Simulation summary

Ni(001) bonded to Ta₂O₅(110) / r²SCAN+rVV10 with HSE06 band edges / electron barrier height: 1.88 eV
ScS(100)/BeO(101̄0) contact / r²SCAN+rVV10 with HSE06 band edges (remark: this method failed a lab check: a barrier's change between two metals on one substrate) / electron barrier height: 3.89 eV / hole barrier height: 5.71 eV
YCu2 on F-terminated diamond(111) / r²SCAN with HSE06 band edges (remark: this method failed its lab check) / electron barrier height: 0.36 eV / hole barrier height: 4.93 eV
4H-SiC–amorphous B₀.₈Ge₀.₂O₁.₆ interface / r²SCAN with hybrid band edges (remark: a learned potential made the glass; this method failed a lab check: barrier for electrons) / conduction band offset (insulator relative to the semiconductor): 2.729 eV
AlGaN₂(0001) covered by Ti / r²SCAN with HSE06 band edges (remark: this method failed its lab check) / electron barrier height: 1.08 eV / hole barrier height: 3.10 eV
Nb(110) bonded to LiF(110) / r²SCAN+rVV10 with HSE06 band edges / electron barrier height: 4.80 eV
Si(100) covered by TaNi₂ / r²SCAN with HSE06 band edges (remark: this method failed its lab check) / electron barrier height: 0.43 eV / hole barrier height: 0.69 eV
LuPd(110)/hexagonal Si₃N₄(101̄0) contact / r²SCAN+rVV10 with HSE06 band edges (remark: this method failed a lab check: a barrier's change between two metals on one substrate) / electron barrier height: 3.42 eV / hole barrier height: 2.37 eV
Si(100) covered by TiRe / r²SCAN with HSE06 band edges (remark: this method failed its lab check) / electron barrier height: 0.22 eV / hole barrier height: 0.90 eV
VN(100)/InGaO₃(112̄0) contact / r²SCAN+rVV10 with HSE06 band edges (remark: this method failed a lab check: a barrier's change between two metals on one substrate) / electron barrier height: 0.01 eV / hole barrier height: 3.28 eV
InGaP₂(110) covered by WB₂ / r²SCAN with HSE06 band edges (remark: this method failed its lab check) / electron barrier height: 0.53 eV / hole barrier height: 1.21 eV
Si(111) covered by CoSi₂, with H segregated at the interface / r²SCAN with HSE06 band edges (remark: this method failed its lab check) / electron barrier height: 0.62 eV / hole barrier height: 0.50 eV